Simulation summary

Task: estimate the DFT (r2SCAN) result for PbHgS$_2$(11$\bar{2}$0) surface in #160 (8.2 Å thick).
Answer: ionization potential 5.37 eV

Task: estimate the SCAN result for HfTiW2O8 in P1 (remark: doubtful: it includes the strain energy of another functional's geometry).
Answer: formation energy -2.66 eV per atom

Task: estimate the DFT (PBE) result for neutral O at an interstitial site (O$_{\mathrm{i}}$) in Ge$_3$Si$_2$C$_3$ in #156 (supercell size: 32 atoms).
Answer: density of states within about 0.4 eV of the Fermi level 0.116 states/eV per atom

Task: estimate the PBEsol+D3 result for Ga$_3$P$_2$As(100) surface in #44 (3.9 Å thick).
Answer: ionization potential 5.40 eV